Computed values

Formula  Space group  System  Theory  Remark  Result
IrIn2BiO8  Cmmm  (010) surface, 10.4 Å film  r²SCAN+rVV10  not the ground state  conduction band minimum below the vacuum level 6.34 eV
Ba₂AuO₂Cl  R3̄m  -  GGA-PBEsol  -  mean atomic volume 25.2 A^3/atom
Sc2Ag2Al  Cmmm  -  GGA-PBEsol  -  mean atomic volume 18.8 A^3/atom
Ti3Nb3Co7  R3m  neutral Co vacancy (site 3 of 3), 52-atom cell, from the pure elements  GGA-PBEsol  -  E_f 2.43 eV
Ta₃Ni₄  I4/mmm  (100) slab, 6.3 Å film  r²SCAN  -  density of states within about 0.2 eV of the Fermi energy 0.954 states/eV per atom
Ag₇Cu₂  C2/m  Bᵢ⁰, 36-atom cell  r²SCAN  -  density of states within about 0.4 eV of the Fermi energy 0.258 states/eV per atom
cubic Laves phase YbIr₂  -  Ir_Yb⁰, 24-atom cell, Ir-rich  GGA-PBEsol  -  E_f 2.31 eV
TiNbMo  P3m1  (11-20) surface, 11.2 Å film  GGA-PBEsol  -  E_vac − E_F 4.55 eV